According to hybrid DFT (HSE06), B2PSb (space group R3m, no. 160) (under biaxial strain of +4.5% in the (11-20) plane, other dimensions fixed) has a calculated energy band gap of 0.7 eV.
According to vdW-DF3-opt1, KHgBiF6 (space group P-6) has a calculated energy band gap of 3.2 eV.
At the DFT-PBEsol level, LuTl2InCl6 (space group R3, no. 146) (keeping the ScTl2InCl6 lattice) shows a calculated energy band gap of 3.1 eV.
At the DFT (LDA) level, ZrTiAgIn (space group P4mm, no. 99) shows a calculated energy band gap of 0.0 eV.
According to hybrid DFT (HSE06), ordered TiSnTe1.5S0.5Se2 (space group P1, no. 1) (+2.4% [010]/[001] shear strain) has a calculated energy band gap of 0.9 eV.
At the DFT (r2SCAN) level, TiRuSi (space group P-62m, no. 189) (keeping the TiCoSi lattice) shows a calculated energy band gap of 0.0 eV.
At the HSEsol level, calcium hexafluorotitanate (space group Fm-3m, no. 225) shows a calculated energy band gap of 7.2 eV.
At the hybrid DFT (HSE06) level, V3Zn (space group Pm-3n, no. 223) shows a calculated energy band gap of 0.0 eV.